DFT results

Formula; Space group; Case; Functional; Remark; Result
bare Cu(100) slab; -; "surface Cu atom (bonded to 8 Cu, and to Cl and Si of the adsorbate; 0.1 Å above the adsorbate-free surface's top heavy atom; one of 2 alike) beside reacted SiHCl3 (split into Cl2HSi (on Cu) and Cl (on Cu)), coverage 0.99 per nm²"; r2SCAN ΔSCF on r2SCAN+rVV10 geometries; "its lab check passed, but had no case like this; other products may be lower"; "Cu 2p3/2 BE (vs. EF, one-point calibration to experiment) 932.66 eV; ΔBE(Cu 2p3/2) vs. the substrate peak -0.15 eV; ΔBE_initial(Cu 2p3/2) vs. substrate peak -0.38 eV; ΔBE_final(Cu 2p3/2) vs. substrate peak 0.23 eV"
amorphous indium gallium zinc oxide with an atomic ratio of In:Ga:Zn = 1:3:6; -; metal atom (of those within 4 Å) whose 1s level changes most at interstitial H (charge +1); HSE06 ΔSCF on r2SCAN geometries; "not checked against measurements; a learned potential made the glass; some sites aren't minima in HSE06; some sites include a lasting rearrangement of the glass"; site-to-site variation (1σ) in the Zn 2p core-level shift across the 22 sites where the atom in question is Zn 0.41 eV
trigonal divanadium nitride (V2N); #162; F diffusing interstitially, in the fastest direction, within the (001) plane, under 1 bar each of HF and H2, as if the solution stayed dilute and no compound formed; r2SCAN + harmonic transition-state theory; "not checked against measurements; reaching this path from the most stable site may cost more"; "base-10 logarithm of the permeability in atoms per meter per second at 100 °C -20.7; base-10 logarithm of the permeability in atoms per meter per second at 400 °C -3.9; base-10 logarithm of the permeability in atoms per meter per second at 800 °C 4.0"
AlN; F-43m; Ge on N's site at the intrinsic stacking fault on (111), charge -1; r2SCAN (VASP); "not checked against measurements; uncertain by about 0.02 eV from the potential step across the fault"; "dopant segregation energy at the site closest to the fault plane, taken from the side of the polar fault with the lower dopant energy, negative values meaning segregation is favored 0.509 eV; minimum segregation energy over sites near the planar fault, for the side of the polar fault on which the defect has the lower energy, negative if bound to the fault 0.082 eV"
amorphous Ga-Zn oxide (Ga:Zn = 5:1); -; "O atom (bonded to 3 Ga; 2.83 Å from the defect) at an O vacancy holding two H (charge +2; as one H on metal and a hydroxyl; the missing O was bonded to 3 Ga; nearest metals Ga at 1.8 Å, Ga at 1.8 Å, Ga at 2.5 Å, Ga at 3.3 Å and Ga at 3.4 Å)"; DFT (r2SCAN); "such values missed their lab check; a learned potential made the glass"; "¹⁷O quadrupole coupling constant (C_Q) 6.34 MHz; quadrupolar asymmetry parameter ηQ 0.14"
F diffusion along the coincidence-site-lattice interface between Mo(110) and Ti-terminated TiN(111); -; matched at 14:13 surface cells, rotated by 0.8°, TiN strained by 0.2% and -2.7%; RPBE; "the same calculation in r2SCAN missed its lab check; an idealized interface"; "total activation energy for diffusion along [-111] 1.20 eV; total activation energy for diffusion along [1-12] 1.20 eV; change in diffusion activation energy from bulk to boundary (direction of lowest activation energy) 0.49 eV; effective boundary activation energy with segregation, Qgb + E_seg, minus the bulk activation energy (lowest-Q direction) -2.09 eV"
amorphous GaZnO_x (Ga/Zn = 2/1); -; "Ga atom (bonded to 4 O; to 5 O without the defect; 3.75 Å from the defect) at an O vacancy holding two H (charge 0; as two H on metals; the missing O was bonded to 2 Ga and 1 Zn; nearest metals Ga at 1.7 Å, Zn at 1.8 Å, Ga at 2.1 Å, Ga at 3.0 Å and Ga at 3.3 Å)"; DFT (r2SCAN); "not checked against measurements; a learned potential made the glass; with the core hole its sign may differ"; "initial-state contribution to the Ga 1s binding energy shift from the average over Ga atoms in the defect-free film -0.13 eV; Ga 1s binding energy shift in the initial-state approximation, relative to the same atom without the defect 0.04 eV"
bare monoclinic HfO2(001); -; Cl atom (bonded to Si, and to Hf of the surface) of intact adsorbed Si2Cl6, coverage 0.95 per nm²; PBEsol ΔSCF on r2SCAN+rVV10 geometries; "its lab check passed, but had no case like this; the surface is metastable, as it has a lower form; at best metastable, as a reacted form is lower"; Cl 2p3/2 core-level binding energy (CLBE, from the surface's pre-adsorption vacuum level, aligned to one measured peak) 205.18 eV